Simulation summary

Formula & Symmetry & Method & Result & experimental value \\
\hline
scandium nickel germanide (Sc2Ni3Ge5) & Ibam & r2SCAN meta-GGA & crystallographic density Dx 6.79 g/cm3; decomposition energy ΔEd (compound minus competing phases) 64 meV per atom; cohesive energy Ec 4.65 eV/atom; electronic density of states at the Fermi level N(EF) 0.26 per eV per atom & - \\
Zr4Ru2In5 intermetallic & P2/m & r2SCAN meta-GGA & crystallographic density Dx 8.12 g/cm3; decomposition energy ΔEd (compound minus competing phases) 23 meV per atom; cohesive energy Ec 4.78 eV/atom; electronic density of states at the Fermi level N(EF) 0.56 per eV per atom & - \\
magnesium mercury telluride (MgHg2Te3) & Cc & r2SCAN+rVV10 & crystallographic density Dx 6.52 g/cm3; decomposition energy ΔEd (compound minus competing phases) 13 meV per atom; cohesive energy Ec 2.22 eV/atom & - \\
FeCo8 & I4/mmm & r2SCAN meta-GGA & crystallographic density Dx 8.94 g/cm3; cohesive energy Ec 4.70 eV/atom; electronic density of states at the Fermi level N(EF) 0.71 per eV per atom & - \\
Pb16CuZr12Ti3O48 & P1 & r2SCAN meta-GGA & crystallographic density Dx 7.96 g/cm3; decomposition energy ΔEd (compound minus competing phases) 58 meV per atom; cohesive energy Ec 5.88 eV/atom; electronic density of states at the Fermi level N(EF) 0.14 per eV per atom & - \\
scandium sulfide (Sc5S6) & C2/m & r2SCAN meta-GGA & crystallographic density Dx 3.31 g/cm3; decomposition energy ΔEd (compound minus competing phases) -30 meV per atom; cohesive energy Ec 5.65 eV/atom; electronic density of states at the Fermi level N(EF) 0.43 per eV per atom & - \\
pyrite-type PdSb2 & - & r2SCAN+rVV10 & crystallographic density Dx 8.48 g/cm3; decomposition energy ΔEd (compound minus competing phases) -55 meV per atom; cohesive energy Ec 3.70 eV/atom; electronic density of states at the Fermi level N(EF) 0.29 per eV per atom & density 8.625 g/cm³ (pyrite, 298 K) \\
Dy5Hg2Bi intermetallic & I4/mcm & r2SCAN meta-GGA & crystallographic density Dx 10.62 g/cm3; decomposition energy ΔEd (compound minus competing phases) 13 meV per atom; electronic density of states at the Fermi level N(EF) 0.54 per eV per atom & - \\